InBPAs in Pm by MACE-MPA-0 (machine-learned potential) => bulk modulus 71 GPa
GeSnS2Se2, two-dimensional crystal, uniaxial strain ε_xx = +2.4%, x ∥ shortest lattice vector by GLLB-SC => mean electron mass 0.38 electron masses
TiMoRu2 in P4/mmm by PBE => energy of formation -0.27 eV per atom
ZrTi2Nb2N5 in R3m, under uniaxial strain of -1.2% in the [0001] direction by r2SCAN => lattice constant a 3.101 Å, lattice constant c 37.76 Å, density 7.016 g/cm³, mean distance to the nearest neighbour 2.174 Å, shortest distance from Zr to its first shell of neighbours 2.247 Å, longest distance from Zr to its first shell of neighbours 2.249 Å